Crystal & Symmetry & Method & Remark & Elastic Debye temperature θD [K] & experimental value \\
\hline
GaIn6Sb7 & R3m & DFT-PBEsol & - & 199.7 & - \\
LuLaS2 & R-3m & DFT-PBEsol & - & 315.7 & - \\
Ti4Ru3Al & Pmmm & DFT-PBEsol & - & 467.8 & - \\
SrPbSe2 & R-3m & DFT-PBEsol & - & 223.2 & - \\
SrH4O2BrCl & Cm & HSEsol & - & 144.8 & - \\
Mg2PbSiAs4 & I-4 & BEEF-vdW & - & 248.8 & - \\
SrMgAsO4F & C2/c & DFT-PBEsol & - & 408.2 & - \\
InSe & Pnnm & DFT-PBEsol & doubtful: it relaxed to a cell whose proportions differ from the given one's by over 8% & 198.1 & InSe (hexagonal): Debye temperature 190 K \\
K2InTlI6 & R3 & DFT-PBEsol & - & 90.70 & - \\
ZnHg2MgTe2S2 & Fmm2 & BEEF-vdW & - & 163.8 & - \\
BiSc2Se & R-3m & DFT-HSE06 & - & 300.8 & - \\
CuRh2Sc & P4/mmm & DFT-PBEsol & - & 383.8 & - \\